First-principles data

| formula | space group | system | method | result |
|---|---|---|---|---|
| 211 MAX phase AlCZr2 | - | neutral C vacancy (V_C), 32 atoms/cell | DFT (r2SCAN) | average DOS within approximately ±0.4 eV of the Fermi level 0.427 states/eV per atom |
| hexagonal Se2Te2VW | P-6m2 | - | DFT-PBE | average DOS within approximately ±0.4 eV of the Fermi level 0.262 states/eV per atom; spin polarisation in the vicinity of the Fermi level -30.26 %; highest spin magnetic moment among all atomic sites 1.369 μ_B |
| LiRuZn2 | Fm-3m | neutral Ru-on-Li antisite, 32-atom cell | DFT (r2SCAN) | average DOS within approximately ±0.4 eV of the Fermi level 0.560 states/eV per atom |
| trigonal zirconium telluride (ZrTe2) | P-3m1 | neutral Li interstitial (Li_i), 27 atoms/cell | DFT-PBE | average DOS within approximately ±0.4 eV of the Fermi level 0.353 states/eV per atom |